Relaxed structures from a DFT study of Ta substituting for Al at the Σ3 (112)[1-10] symmetric tilt grain boundary in CsCl-type IrAl

They can include metastable forms and reference structures, such as a clean host or a free molecule. Learned potentials proposed many of the starting structures, and made any amorphous part.

A periodic cell (Al79Ir80Ta), relaxed in r2SCAN with the first 24 atoms held:
160
Lattice="8.4672 5.1851 0 -8.4672 5.1851 0 0 0 24.7844" pbc="T T T"
Ir -2.117 1.778 0
Ir 2.117 1.778 0
Al -6.35 4.373 0
Al -2.117 4.373 0
Al 2.117 4.373 0
Al 6.35 4.373 0
Ir -2.117 6.963 0
Ir 2.117 6.963 0
Al 0 0.901 1.334
Al -4.234 6.087 1.334
Al 0 6.087 1.334
Al 4.234 6.087 1.334
Ir -4.233 3.48 1.367
Ir 0 3.48 1.367
Ir 4.233 3.48 1.367
Ir 0 8.665 1.367
Al 0 0.901 23.45
Ir -4.233 3.48 23.418
Ir 0 3.48 23.418
Ir 4.233 3.48 23.418
Al -4.234 6.087 23.45
Al 0 6.087 23.45
Al 4.234 6.087 23.45
Ir 0 8.665 23.418
Al -2.116 2.601 2.486
Al 2.117 2.602 2.49
Ir -6.351 5.203 2.52
Ir -2.117 5.203 2.518
Ir 2.117 5.203 2.52
Ir 6.35 5.203 2.518
Al -2.117 7.788 2.489
Al 2.117 7.787 2.49
Al -4.235 4.333 3.738
Al 0.001 4.333 3.738
Al 4.234 4.333 3.741
Al 0 9.518 3.741
Ir 0 1.736 3.772
Ir -4.234 6.922 3.773
Ir 0.001 6.922 3.772
Ir 4.234 6.921 3.772
Ir -2.117 3.46 4.963
Ir 2.117 3.462 4.97
Al 6.351 6.049 4.957
Al -6.352 6.052 4.958
Al -2.116 6.053 4.954
Al 2.119 6.051 4.958
Ir -2.117 8.649 4.968
Ir 2.117 8.647 4.971
Ir 0.001 0 6.189
Al -4.233 2.592 6.186
Al 0.001 2.592 6.186
Al 4.234 2.595 6.188
Ir -4.236 5.186 6.183
Ir 0.004 5.186 6.183
Ir 4.234 5.185 6.189
Al 0.002 7.78 6.188
Ir -2.115 1.721 7.402
Ir 2.115 1.727 7.407
Al -6.348 4.322 7.417
Al -2.115 4.313 7.384
Al 2.117 4.322 7.417
Al 6.352 4.319 7.417
Ir -2.115 6.911 7.395
Ir 2.122 6.912 7.407
Al 0 0.853 8.637
Ir 4.23 3.45 8.608
Ir -4.225 3.454 8.602
Ir -0.005 3.454 8.602
Al -4.237 6.039 8.624
Al 0.007 6.04 8.624
Al 4.237 6.038 8.637
Ir 0.008 8.634 8.608
Ir -2.115 5.153 9.822
Al -2.115 2.568 9.882
Al 2.106 2.588 9.888
Ir -6.35 5.173 9.86
Ir 2.12 5.173 9.86
Ir 6.353 5.164 9.861
Al -2.115 7.779 9.867
Al 2.13 7.773 9.888
Ir -0.003 1.699 11.017
Al -4.256 4.266 11.049
Al 0.024 4.266 11.049
Ir -4.212 6.881 11.009
Ir -0.019 6.882 11.009
Ir 4.238 6.884 11.017
Al 4.227 4.284 11.054
Al 0.008 9.469 11.054
Ir -2.118 3.391 12.397
Ir 2.109 3.417 12.393
Al -6.351 6.004 12.393
Ta -2.114 5.956 12.393
Al 2.122 6.004 12.393
Al 6.352 5.988 12.393
Ir -2.121 8.621 12.391
Ir 2.119 8.602 12.393
Al -4.257 4.265 13.737
Al 0.025 4.265 13.738
Al 4.227 4.283 13.732
Al 0.007 9.469 13.733
Ir -0.001 1.698 13.769
Ir -4.212 6.88 13.777
Ir -0.018 6.881 13.777
Ir 4.24 6.883 13.769
Al -2.115 2.567 14.905
Al 2.107 2.588 14.898
Ir -6.35 5.173 14.927
Ir 2.121 5.173 14.926
Ir 6.353 5.163 14.925
Al -2.115 7.779 14.918
Al 2.131 7.773 14.898
Ir -2.115 5.152 14.963
Al 0 0.853 16.149
Al 4.238 6.038 16.149
Ir 4.231 3.45 16.178
Ir -4.224 3.454 16.184
Ir -0.005 3.454 16.184
Al -4.237 6.04 16.162
Al 0.007 6.04 16.162
Ir 0.008 8.634 16.178
Ir -2.115 1.721 17.384
Ir 2.115 1.727 17.379
Al -6.348 4.322 17.369
Al -2.115 4.313 17.402
Al 2.118 4.322 17.369
Al 6.352 4.319 17.369
Ir -2.115 6.91 17.39
Ir 2.122 6.911 17.379
Al -4.233 2.592 18.599
Al 0.001 2.592 18.599
Al 4.234 2.595 18.597
Ir -8.466 5.185 18.597
Ir -4.235 5.186 18.603
Ir 0.004 5.186 18.603
Ir 4.234 5.184 18.596
Al 0.002 7.78 18.597
Ir -2.116 3.461 19.822
Ir 2.117 3.462 19.815
Al 6.351 6.049 19.828
Al -6.351 6.051 19.827
Al -2.116 6.052 19.831
Al 2.119 6.051 19.827
Ir -2.116 8.649 19.818
Ir 2.117 8.646 19.814
Ir 0 1.736 21.013
Al -4.235 4.332 21.047
Al 0.002 4.332 21.047
Al 4.234 4.332 21.044
Ir -4.234 6.921 21.012
Ir 0.001 6.921 21.012
Ir 4.234 6.921 21.012
Al 0 9.518 21.044
Al -2.116 2.601 22.298
Al 2.117 2.602 22.295
Ir -6.351 5.202 22.265
Ir -2.117 5.202 22.267
Ir 2.117 5.202 22.265
Ir 6.351 5.202 22.266
Al -2.117 7.787 22.296
Al 2.117 7.787 22.295

A periodic cell (Al79Ir80Ta), relaxed in r2SCAN with the first 24 atoms held:
160
Lattice="8.4672 5.1851 0 -8.4672 5.1851 0 0 0 24.7844" pbc="T T T"
Ir -2.117 1.778 0
Ir 2.117 1.778 0
Al -6.35 4.373 0
Al -2.117 4.373 0
Al 2.117 4.373 0
Al 6.35 4.373 0
Ir -2.117 6.963 0
Ir 2.117 6.963 0
Al 0 0.901 1.334
Al -4.234 6.087 1.334
Al 0 6.087 1.334
Al 4.234 6.087 1.334
Ir -4.233 3.48 1.367
Ir 0 3.48 1.367
Ir 4.233 3.48 1.367
Ir 0 8.665 1.367
Al 0 0.901 23.45
Ir -4.233 3.48 23.418
Ir 0 3.48 23.418
Ir 4.233 3.48 23.418
Al -4.234 6.087 23.45
Al 0 6.087 23.45
Al 4.234 6.087 23.45
Ir 0 8.665 23.418
Al -2.116 2.603 2.489
Al 2.116 2.604 2.488
Ir -6.35 5.205 2.52
Ir -2.117 5.204 2.517
Ir 2.117 5.205 2.52
Ir 6.35 5.205 2.52
Al -2.117 7.789 2.487
Al 2.118 7.789 2.488
Al -4.234 4.334 3.738
Al 0 4.334 3.738
Al 4.233 4.336 3.74
Al 0 9.521 3.74
Ir 0 1.738 3.774
Ir -4.235 6.924 3.772
Ir 0.001 6.924 3.772
Ir 4.234 6.923 3.775
Al -2.116 6.05 4.942
Ir -2.117 3.463 4.968
Ir 2.114 3.466 4.969
Al -6.35 6.055 4.958
Al 2.117 6.055 4.958
Al 6.351 6.053 4.96
Ir -2.117 8.65 4.969
Ir 2.119 8.651 4.97
Ir 0.004 0.004 6.192
Al -4.231 2.597 6.189
Al -0.002 2.597 6.189
Al 4.229 2.599 6.183
Ir -4.229 5.189 6.186
Ir -0.003 5.19 6.187
Ir 4.23 5.19 6.192
Al 0.005 7.784 6.184
Ir -2.116 1.73 7.41
Ir 2.115 1.734 7.407
Al -6.332 4.332 7.41
Al -2.116 4.317 7.414
Al 2.1 4.332 7.41
Al 6.351 4.334 7.406
Ir -2.116 6.908 7.397
Ir 2.121 6.919 7.408
Al 0.009 0.863 8.639
Ir -4.226 3.452 8.613
Ir -0.005 3.452 8.613
Ir 4.211 3.461 8.606
Al -4.25 6.027 8.631
Al 0.019 6.027 8.633
Al 4.229 6.047 8.64
Ir 0.026 8.647 8.607
Al -2.115 2.58 9.904
Al 2.098 2.584 9.898
Ir -2.116 5.136 9.886
Ir -6.351 5.162 9.866
Ir 2.12 5.162 9.866
Ir 6.354 5.189 9.87
Ta -2.115 7.762 9.939
Al 2.139 7.769 9.899
Ir -0.004 1.701 11.023
Ir -4.279 6.866 11.028
Ir 0.049 6.869 11.033
Ir 4.242 6.885 11.023
Al -4.245 4.267 11.077
Al 0.015 4.269 11.076
Al 4.207 4.297 11.086
Al 0.032 9.485 11.086
Ir -2.117 3.404 12.406
Ir 2.119 3.407 12.409
Al -6.372 5.987 12.423
Al -2.115 5.984 12.436
Al 2.146 5.987 12.423
Al 6.353 6.004 12.422
Ir -2.111 8.607 12.436
Ir 2.116 8.591 12.411
Al -4.233 4.273 13.742
Al 0.005 4.272 13.742
Ir 0 1.695 13.778
Al 4.236 4.276 13.755
Ir -4.233 6.881 13.781
Ir 0.006 6.88 13.782
Ir 4.24 6.88 13.779
Al 0.002 9.461 13.755
Al -2.114 2.575 14.905
Al 2.117 2.576 14.902
Ir -6.348 5.159 14.932
Ir -2.114 5.157 14.933
Ir 2.119 5.16 14.932
Ir 6.352 5.16 14.943
Al -2.115 7.755 14.916
Al 2.122 7.761 14.903
Al 0.002 0.848 16.154
Ir -4.231 3.445 16.184
Ir 0.002 3.445 16.185
Ir 4.235 3.444 16.189
Al -4.231 6.032 16.154
Al 0.003 6.032 16.155
Al 4.237 6.034 16.155
Ir 0.003 8.628 16.189
Ir -2.115 1.721 17.386
Ir 2.118 1.717 17.381
Al -6.348 4.314 17.373
Al -2.115 4.314 17.374
Al 2.118 4.314 17.373
Al 6.352 4.315 17.375
Ir -2.115 6.902 17.385
Ir 2.12 6.903 17.382
Al 0.001 2.588 18.599
Ir -4.232 5.181 18.6
Ir 0.002 5.181 18.6
Ir 4.235 5.181 18.601
Al -4.233 7.773 18.6
Al 0.002 7.773 18.6
Al 4.235 7.774 18.599
Ir 0.001 10.366 18.6
Ir -2.116 3.459 19.818
Ir 2.117 3.457 19.816
Al -6.35 6.046 19.827
Al -2.116 6.046 19.829
Al 2.118 6.046 19.827
Al 6.351 6.047 19.828
Ir -2.116 8.643 19.817
Ir 2.118 8.642 19.816
Ir 0 1.733 21.013
Al -4.233 4.33 21.045
Al 0 4.33 21.045
Al 4.234 4.33 21.045
Ir -4.233 6.918 21.013
Ir 0.001 6.918 21.013
Ir 4.234 6.918 21.013
Al 0 9.515 21.045
Al -2.116 2.6 22.295
Al 2.117 2.6 22.295
Ir -6.35 5.2 22.265
Ir -2.117 5.201 22.267
Ir 2.117 5.201 22.266
Ir 6.351 5.201 22.266
Al -2.117 7.785 22.296
Al 2.117 7.785 22.295

A periodic cell (Al79Ir80Ta), relaxed in r2SCAN with the first 24 atoms held:
160
Lattice="8.4672 5.1851 0 -8.4672 5.1851 0 0 0 24.7844" pbc="T T T"
Ir -2.117 1.778 0
Ir 2.117 1.778 0
Al -6.35 4.373 0
Al -2.117 4.373 0
Al 2.117 4.373 0
Al 6.35 4.373 0
Ir -2.117 6.963 0
Ir 2.117 6.963 0
Al 0 0.901 1.334
Al -4.234 6.087 1.334
Al 0 6.087 1.334
Al 4.234 6.087 1.334
Ir -4.233 3.48 1.367
Ir 0 3.48 1.367
Ir 4.233 3.48 1.367
Ir 0 8.665 1.367
Al 0 0.901 23.45
Ir -4.233 3.48 23.418
Ir 0 3.48 23.418
Ir 4.233 3.48 23.418
Al -4.234 6.087 23.45
Al 0 6.087 23.45
Al 4.234 6.087 23.45
Ir 0 8.665 23.418
Al -2.117 2.605 2.49
Al 2.116 2.605 2.489
Ir -6.35 5.206 2.519
Ir -2.117 5.207 2.518
Ir 2.116 5.206 2.52
Ir 6.351 5.206 2.52
Al -2.116 7.791 2.489
Al 2.117 7.79 2.49
Al -4.234 4.338 3.739
Al -0.001 4.339 3.739
Al 4.233 4.339 3.738
Al 0.001 9.524 3.739
Ir 0 1.742 3.773
Ir -4.234 6.927 3.771
Ir 0 6.928 3.773
Ir 4.234 6.926 3.774
Ir -2.117 3.471 4.968
Ir 2.116 3.471 4.968
Al -6.349 6.058 4.957
Al -2.117 6.059 4.957
Al 2.117 6.06 4.959
Al 6.352 6.06 4.959
Ir -2.116 8.656 4.968
Ir 2.117 8.656 4.969
Ir 0.004 0.012 6.186
Al -4.233 2.604 6.188
Al 0.002 2.606 6.187
Al 4.234 2.603 6.181
Ir -4.233 5.194 6.185
Ir -0.003 5.197 6.186
Ir 4.235 5.192 6.188
Al 0 7.791 6.187
Ir -2.109 1.739 7.402
Ir 2.126 1.74 7.404
Al -6.348 4.331 7.416
Al -2.117 4.331 7.416
Al 2.114 4.334 7.41
Al 6.355 4.334 7.41
Ir -2.122 6.925 7.404
Ir 2.113 6.924 7.401
Al 0.023 0.876 8.629
Ir -4.232 3.466 8.605
Ir 0.002 3.468 8.603
Ir 4.236 3.475 8.628
Al -4.232 6.043 8.626
Al -0.019 6.06 8.63
Al 4.235 6.065 8.616
Ir 0.002 8.652 8.603
Ir 2.085 5.191 9.847
Ir 6.388 5.192 9.847
Al -2.105 2.603 9.889
Al 2.102 2.583 9.888
Ir -6.347 5.171 9.857
Ir -2.116 5.174 9.859
Al -2.099 7.769 9.891
Al 2.109 7.786 9.89
Ir 0.007 1.719 11.017
Ir -4.235 6.867 10.998
Ir -0.004 6.904 11.018
Ir 4.237 6.912 10.991
Al -4.233 4.292 11.063
Al -0.017 4.296 11.064
Al 0.019 9.48 11.063
Ta 4.237 4.312 11.153
Ir -2.121 3.423 12.392
Ir 2.083 3.43 12.424
Al -6.347 6.004 12.402
Al -2.116 6.006 12.402
Al 2.078 6.021 12.417
Al 6.395 6.023 12.418
Ir -2.081 8.617 12.429
Ir 2.114 8.607 12.393
Al -4.232 4.263 13.729
Al -0.015 4.275 13.741
Al 0.019 9.461 13.741
Ir 0 1.695 13.782
Ir 4.237 6.844 13.762
Ir -4.231 6.884 13.778
Ir 0.006 6.88 13.783
Al 4.236 4.261 13.861
Al -2.118 2.568 14.89
Al 2.115 2.564 14.905
Ir 2.104 5.149 14.946
Ir 6.368 5.15 14.947
Ir -6.342 5.151 14.927
Ir -2.119 5.151 14.928
Al -2.11 7.748 14.905
Al 2.124 7.752 14.891
Al -4.231 6.022 16.146
Al 0.009 0.843 16.154
Ir -4.231 3.429 16.17
Ir -0.001 3.438 16.186
Ir 4.236 3.429 16.211
Al -0.004 6.027 16.155
Al 4.236 6.024 16.154
Ir 0.006 8.623 16.186
Ir -2.116 1.713 17.381
Ir 2.12 1.71 17.385
Al -6.347 4.307 17.366
Al -2.116 4.307 17.367
Al 2.114 4.308 17.377
Al 6.357 4.308 17.378
Ir -2.115 6.896 17.385
Ir 2.12 6.898 17.38
Al 0 2.583 18.598
Ir -4.232 5.171 18.595
Ir 0.001 5.176 18.6
Ir 4.235 5.175 18.604
Al -4.232 7.763 18.611
Al 0.003 7.768 18.597
Al 4.235 7.766 18.595
Ir 0.002 10.361 18.6
Ir -2.117 3.454 19.815
Ir 2.116 3.453 19.819
Al -6.349 6.041 19.827
Al -2.115 6.041 19.827
Al 2.118 6.043 19.825
Al 6.351 6.043 19.826
Ir -2.115 8.638 19.819
Ir 2.118 8.639 19.814
Ir 0 1.73 21.013
Al -4.233 4.325 21.043
Al -0.001 4.327 21.045
Al 4.233 4.327 21.046
Ir -4.233 6.913 21.014
Ir 0.001 6.916 21.013
Ir 4.234 6.916 21.012
Al 0.001 9.512 21.044
Al -2.116 2.598 22.294
Al 2.116 2.599 22.296
Ir -6.35 5.199 22.265
Ir -2.117 5.199 22.265
Ir 2.117 5.199 22.265
Ir 6.351 5.199 22.265
Al -2.116 7.783 22.296
Al 2.118 7.783 22.294

A slab (Al79Ir80Ta), relaxed in r2SCAN with the first 24 atoms held:
160
Lattice="8.4672 5.1851 0 -8.4672 5.1851 0 0 0 36.31" pbc="T T F"
Al -0.002 0.932 17.431
Ir -4.236 3.514 17.407
Ir -0.002 3.514 17.407
Ir 4.231 3.514 17.407
Al -4.236 6.117 17.431
Al -0.002 6.117 17.431
Al 4.231 6.117 17.431
Ir -0.002 8.699 17.407
Ir -2.119 1.817 18.763
Ir 2.114 1.817 18.763
Al -6.353 4.407 18.77
Al -2.119 4.407 18.77
Al 2.114 4.407 18.77
Al 6.348 4.407 18.77
Ir -2.119 7.002 18.763
Ir 2.114 7.002 18.763
Al -0.002 0.924 20.101
Ir -4.236 3.503 20.126
Ir -0.002 3.503 20.126
Ir 4.231 3.503 20.126
Al -4.236 6.109 20.101
Al -0.002 6.109 20.101
Al 4.231 6.109 20.101
Ir -0.002 8.688 20.126
Al -6.35 5.966 6.5
Al -2.117 5.966 6.5
Al 2.117 5.966 6.5
Al 6.351 5.965 6.5
Ir -2.118 3.37 6.652
Ir 2.115 3.37 6.652
Ir -2.118 8.555 6.652
Ir 2.115 8.555 6.652
Al -4.236 4.299 7.505
Al -0.003 4.299 7.505
Al 4.231 4.299 7.505
Al -0.003 9.484 7.505
Ir 0 1.658 7.675
Ir -4.234 6.843 7.675
Ir 0 6.843 7.675
Ir 4.233 6.843 7.675
Al -2.12 2.575 8.923
Al 2.113 2.575 8.923
Al -2.12 7.76 8.923
Al 2.114 7.76 8.923
Ir -6.355 5.171 8.963
Ir -2.121 5.171 8.963
Ir 2.113 5.171 8.963
Ir 6.346 5.171 8.963
Al -0.004 0.876 10.07
Al -4.238 6.061 10.07
Al -0.004 6.061 10.07
Al 4.23 6.061 10.07
Ir -4.238 3.475 10.155
Ir -0.004 3.475 10.155
Ir 4.229 3.475 10.155
Ir -0.005 8.66 10.155
Al -6.354 4.333 11.349
Al -2.12 4.333 11.349
Al 2.113 4.333 11.349
Al 6.347 4.333 11.349
Ir -2.121 1.738 11.372
Ir 2.112 1.738 11.372
Ir -2.121 6.923 11.372
Ir 2.112 6.923 11.372
Ir -0.004 0.031 12.587
Al -4.237 2.62 12.553
Al -0.004 2.62 12.553
Al 4.23 2.62 12.553
Ir -4.238 5.216 12.587
Ir -0.005 5.216 12.587
Ir 4.229 5.216 12.587
Al -0.004 7.805 12.553
Ir -2.121 3.487 13.798
Ir 2.113 3.487 13.798
Al -6.354 6.077 13.802
Al -2.12 6.077 13.802
Al 2.113 6.077 13.802
Al 6.347 6.077 13.802
Ir -2.121 8.672 13.798
Ir 2.113 8.672 13.798
Ir -0.004 1.77 14.999
Al -4.237 4.363 15.018
Al -0.003 4.363 15.018
Al 4.23 4.363 15.017
Ir -4.237 6.956 14.999
Ir -0.003 6.956 14.999
Ir 4.23 6.956 14.999
Al -0.003 9.548 15.017
Ir -6.353 5.231 16.248
Ir -2.119 5.231 16.248
Ir 2.114 5.231 16.248
Ir 6.348 5.231 16.248
Al -2.119 2.633 16.272
Al 2.114 2.633 16.271
Al -2.119 7.818 16.272
Al 2.114 7.818 16.271
Al -2.119 2.626 21.268
Al 2.114 2.626 21.267
Ir -6.353 5.227 21.279
Ir -2.119 5.228 21.278
Ir 2.114 5.228 21.279
Ir 6.348 5.227 21.282
Al -2.119 7.813 21.268
Al 2.115 7.811 21.267
Ir -0.004 1.753 22.534
Al -4.236 4.349 22.511
Al -0.004 4.349 22.511
Al 4.231 4.349 22.512
Ir -4.237 6.94 22.534
Ir -0.003 6.939 22.534
Ir 4.231 6.938 22.534
Al -0.005 9.534 22.512
Ir -2.121 3.485 23.723
Ir 2.111 3.487 23.722
Al -6.353 6.07 23.746
Al -2.12 6.07 23.743
Al 2.113 6.07 23.746
Ir -2.121 8.667 23.731
Ir 2.115 8.672 23.722
Al 6.347 6.069 23.753
Ir -4.23 5.191 24.946
Ir -0.012 5.19 24.946
Ir 4.228 5.183 24.947
Ir -0.001 10.368 24.946
Al -4.233 2.597 24.963
Al -0.007 2.596 24.963
Al 4.233 2.599 24.968
Al -0.005 7.783 24.967
Ir -2.121 1.74 26.168
Ir 2.111 1.745 26.153
Al -6.333 4.336 26.223
Al -2.12 4.329 26.236
Al 2.092 4.336 26.223
Al 6.347 4.332 26.248
Ir -2.121 6.932 26.194
Ir 2.115 6.931 26.154
Ir -4.226 3.432 27.348
Ir -0.016 3.431 27.347
Al -0.002 0.835 27.384
Ir 4.195 3.436 27.353
Al -4.238 6.013 27.408
Al -0.001 6.013 27.408
Al 4.228 6.02 27.384
Ir 0.03 8.62 27.351
Ir -6.345 5.104 28.625
Ir 2.105 5.103 28.625
Ir -2.118 5.058 28.668
Ir 6.348 5.1 28.662
Al 2.078 2.572 28.776
Al 2.148 7.757 28.773
Al -2.12 2.552 28.855
Ta -2.12 7.737 28.888
Ir 0.006 1.613 29.658
Ir -4.302 6.837 29.702
Ir 0.064 6.836 29.703
Ir 4.222 6.796 29.657
Al -4.251 4.216 29.816
Al 0.013 4.214 29.816
Al 4.179 4.233 29.875
Al 0.047 9.418 29.872

A slab (Al79Ir80Ta), relaxed in r2SCAN with the first 24 atoms held:
160
Lattice="8.4672 5.1851 0 -8.4672 5.1851 0 0 0 36.31" pbc="T T F"
Al -0.002 0.932 17.431
Ir -4.236 3.514 17.407
Ir -0.002 3.514 17.407
Ir 4.231 3.514 17.407
Al -4.236 6.117 17.431
Al -0.002 6.117 17.431
Al 4.231 6.117 17.431
Ir -0.002 8.699 17.407
Ir -2.119 1.817 18.763
Ir 2.114 1.817 18.763
Al -6.353 4.407 18.77
Al -2.119 4.407 18.77
Al 2.114 4.407 18.77
Al 6.348 4.407 18.77
Ir -2.119 7.002 18.763
Ir 2.114 7.002 18.763
Al -0.002 0.924 20.101
Ir -4.236 3.503 20.126
Ir -0.002 3.503 20.126
Ir 4.231 3.503 20.126
Al -4.236 6.109 20.101
Al -0.002 6.109 20.101
Al 4.231 6.109 20.101
Ir -0.002 8.688 20.126
Al -2.118 5.916 6.422
Al -6.416 5.897 6.451
Al 2.18 5.896 6.451
Al 6.347 5.987 6.467
Ir -2.119 8.541 6.493
Ir 2.133 3.307 6.634
Ir -2.12 3.36 6.622
Ir 2.098 8.493 6.634
Al 4.24 4.286 7.422
Al -0.011 9.47 7.422
Al -4.25 4.252 7.458
Al 0.011 4.252 7.454
Ir -4.28 6.777 7.632
Ir 0.043 6.776 7.63
Ir -0.006 1.63 7.665
Ir 4.235 6.816 7.666
Ta -2.118 7.748 8.781
Al -2.119 2.567 8.904
Al 2.103 2.56 8.918
Ir -6.361 5.148 8.95
Ir -2.12 5.133 8.935
Ir 2.119 5.148 8.95
Ir 6.346 5.184 8.942
Al 2.123 7.745 8.918
Al 0.005 0.875 10.068
Ir -4.232 3.466 10.145
Ir -0.009 3.467 10.146
Ir 4.223 3.478 10.147
Al -4.252 6.042 10.066
Al 0.013 6.042 10.065
Al 4.222 6.059 10.069
Ir 0.002 8.664 10.149
Al -2.12 4.324 11.348
Ir -2.12 1.733 11.364
Ir 2.115 1.737 11.365
Al -6.34 4.334 11.351
Al 2.1 4.334 11.351
Al 6.347 4.332 11.352
Ir -2.12 6.909 11.379
Ir 2.111 6.922 11.365
Al -4.235 2.618 12.55
Ir 0 0.03 12.583
Al -0.005 2.618 12.55
Al 4.229 2.619 12.552
Ir -4.235 5.213 12.586
Ir -0.006 5.213 12.586
Ir 4.227 5.215 12.583
Al -0.002 7.804 12.553
Ir -2.12 3.484 13.798
Ir 2.113 3.485 13.796
Al -6.353 6.076 13.802
Al -2.12 6.072 13.813
Al 2.113 6.076 13.802
Al 6.347 6.075 13.801
Ir -2.12 8.67 13.796
Ir 2.115 8.67 13.795
Ir -0.003 1.77 14.998
Al -4.237 4.361 15.018
Al -0.003 4.362 15.018
Al 4.23 4.363 15.017
Ir -4.237 6.956 14.998
Ir -0.002 6.956 14.999
Ir 4.231 6.955 14.998
Al -0.003 9.548 15.017
Ir -6.353 5.231 16.247
Ir 2.114 5.231 16.247
Ir 6.348 5.231 16.247
Al -2.119 2.632 16.273
Al 2.114 2.633 16.273
Ir -2.12 5.231 16.25
Al -2.119 7.818 16.274
Al 2.115 7.818 16.273
Al -2.119 2.627 21.269
Al 2.114 2.627 21.269
Ir -6.353 5.228 21.278
Ir -2.119 5.228 21.278
Ir 2.114 5.228 21.278
Ir 6.348 5.228 21.278
Al -2.119 7.812 21.269
Al 2.114 7.812 21.269
Ir -0.003 1.754 22.534
Al -4.237 4.35 22.512
Al -0.003 4.35 22.512
Al 4.23 4.35 22.512
Ir -4.237 6.939 22.534
Ir -0.003 6.94 22.534
Ir 4.23 6.939 22.534
Al -0.003 9.536 22.512
Ir -2.121 3.487 23.723
Ir 2.112 3.487 23.723
Al -6.354 6.07 23.748
Al -2.12 6.07 23.748
Al 2.114 6.07 23.748
Al 6.347 6.07 23.748
Ir -2.121 8.672 23.723
Ir 2.112 8.672 23.723
Ir -0.004 0.002 24.944
Ir -4.238 5.187 24.944
Ir -0.004 5.187 24.944
Ir 4.229 5.187 24.944
Al -4.237 2.6 24.966
Al -0.003 2.6 24.966
Al 4.23 2.6 24.966
Al -0.003 7.785 24.966
Ir -2.121 1.742 26.157
Ir 2.113 1.742 26.157
Al -6.354 4.329 26.24
Al -2.12 4.329 26.24
Al 2.113 4.329 26.24
Al 6.347 4.329 26.24
Ir -2.121 6.927 26.157
Ir 2.113 6.927 26.157
Al -0.003 0.84 27.389
Ir -4.237 3.436 27.351
Ir -0.004 3.436 27.351
Ir 4.23 3.436 27.351
Al -4.236 6.025 27.389
Al -0.003 6.025 27.389
Al 4.231 6.025 27.389
Ir -0.004 8.621 27.351
Ir -6.35 5.108 28.639
Ir -2.116 5.108 28.639
Ir 2.117 5.107 28.639
Ir 6.351 5.108 28.639
Al -2.119 2.564 28.804
Al 2.115 2.564 28.804
Al -2.119 7.749 28.804
Al 2.115 7.749 28.804
Ir -0.001 1.634 29.66
Ir -4.234 6.819 29.66
Ir -0.001 6.819 29.66
Ir 4.233 6.819 29.66
Al -4.233 4.23 29.812
Al 0.001 4.23 29.812
Al 4.234 4.23 29.812
Al 0.001 9.415 29.812
